DFT results

Tl$_3$In$_2$GaI$_6$ in C2/m / r2SCAN+rVV10 / electrons per atom (filled shells, Tl 6s) 2.0 / band centre from the valence band top (filled shells, Tl 6s) -4.82 eV / electrons per atom (filled shells, Tl 6p) 1.0 / electrons per atom (filled shells, In 5s) 1.9 / band centre from the valence band top (filled shells, In 5s) -3.02 eV / electrons per atom (filled shells, In 5p) 1.0
Tl$_2$Pd$_3$(P$_2$O$_7$)$_2$ in Imma / DFT (r2SCAN) / electrons per atom (filled shells, Tl 6s) 1.9 / band centre from the valence band top (filled shells, Tl 6s) -3.17 eV / electrons per atom (filled shells, Tl 6p) 0.4 / band centre from the valence band top (filled shells, Tl 6p) -3.91 eV / electrons per atom (filled shells, Pd 4d) 8.6 / band centre from the valence band top (filled shells, Pd 4d) -1.57 eV
Fe$_3$VSb$_2$(PO$_4$)$_6$ in P1 / r2SCAN+U / electrons per atom (filled shells, Sb 5p) 1.3 / band centre from the valence band top (filled shells, Sb 5p) -5.68 eV / electrons per atom (filled shells, P 3p) 1.0 / band centre from the valence band top (filled shells, P 3p) -6.56 eV / electrons per atom (filled shells, O 2p) 5.1 / band centre from the valence band top (filled shells, O 2p) -4.48 eV
PdGeS$_3$ in Cmc2$_1$ / r2SCAN+rVV10 / electrons per atom (filled shells, Pd 4d) 8.9 / band centre from the valence band top (filled shells, Pd 4d) -2.92 eV / electrons per atom (filled shells, Ge 4s) 1.2 / band centre from the valence band top (filled shells, Ge 4s) -10.68 eV / electrons per atom (filled shells, Ge 4p) 2.2 / electrons per atom (filled shells, S 3p) 4.5